First-principles data

Zr-Pt-Al compound ZrPt6Al [P4/mmm, no. 123], neutral Zr-on-Pt antisite (next to 4 Al and 8 Pt), 32 atoms per supercell, pure elements as reference by PBEsol -> formation energy -1.1 eV
iron boride Fe7B3 [P63mc, no. 186], neutral C interstitial defect, Fe-rich environment, 40 atoms per supercell by HSE06 (remark: doubtful: it includes the strain energy of another functional's geometry) -> formation energy 1.9 eV
YGa3Al2 [P-3m1], neutral Y vacancy, 36-atom cell, from the pure elements by r²SCAN (remark: doubtful) -> formation energy 3.7 eV
Zn5MgS5Se [P3m1, no. 156], neutral Zn-on-Mg antisite, 48 atoms per supercell, pure elements as reference by PBEsol -> formation energy 1.1 eV
Ti5HfC3N3 [P4mm, no. 99], neutral Hf monovacancy, 48 atoms per supercell, pure elements as reference by HSE06 (remark: doubtful: it includes the strain energy of another functional's geometry) -> formation energy 6.2 eV
tantalum titanium platinum selenide Ta2TiPt2Se10 [P1, no. 1], neutral Se monovacancy (site 3 of 10), 30 atoms per supercell, pure elements as reference by r2SCAN+D3(BJ) -> formation energy 1.9 eV
Ta-Co-Au compound Ta2Co3Au2 [R-3m, no. 166], neutral interstitial Co, 28 atoms per supercell, pure elements as reference by r²SCAN (remark: doubtful: the cells may be in different spin or electronic states, so their differences needn't come from the stated change) -> formation energy -0.7 eV
InBi4Se7 [P-3m1], neutral Bi vacancy (site 2 of 2), 36-atom cell, from the pure elements by rVV10 -> formation energy 2.4 eV